{"formula": "Mo4S3Se4Te", "sg": "P3m1, #156", "xc": "rev-vdW-DF2", "volume [Å³ per atom]": 20.0}